According to r²SCAN ΔSCF, a Ga atom (neighbours O at 1.84, 1.85 and 1.89 Å; H at 1.58 Å; nearest metal Zn at 3.01 Å; 1.58 Å from the defect) at an O vacancy holding one H (charge -1; as H on metal; the missing O was bonded to 2 In and 1 Ga; nearest metals Ga at 2.0 Å, In at 2.6 Å, In at 2.9 Å, Ga at 2.9 Å and Zn at 3.3 Å) in underdense amorphous InGaZnO4 of density 5.53 g/cm³ (remark: not checked against measurements; a learned potential made the glass; metals trap two of the electrons, and in HSE06 such forms are almost never as stable as charge +1; without the cell's charged background, about 0.2 eV higher per unit of positive charge) has a core-level Ga 2p binding-energy shift (relative to its element's mean in the defect-free film) of -0.30 eV.